{"compound": "C", "space_group": "Fd-3m", "system": "interstitial C next to interstitial C, charge +1, spin 1/2, about C2h symmetry, nucleus: C with 4 C at 1.48 to 1.55 Å, 2.43 Å from the atom with the most spin, mean of 4 alike", "method": "r2SCAN on HSE06 geometries", "remark": "in a test radical the isotropic part was over 25% off the all-electron value", "isotropic ¹³C hyperfine coupling a [MHz]": 7.24, "axial ¹³C hyperfine coupling b (A∥ = a + 2b) [MHz]": 1.61}
{"compound": "4H-CSi", "system": "Oᵢ–Oᵢ, 4H polytype, charge +1, spin 1/2, about Cs symmetry, nucleus: C with 1 O at 1.39 Å and 2 Si at 1.81 Å, with the most spin", "method": "PBEsol on HSE06 geometries", "remark": "this charge is never the stable one", "isotropic ¹³C hyperfine coupling a [MHz]": 76.7, "axial ¹³C hyperfine coupling b (A∥ = a + 2b) [MHz]": 66.4, "net spin on the atom (in its Voronoi cell) [electrons]": 0.634}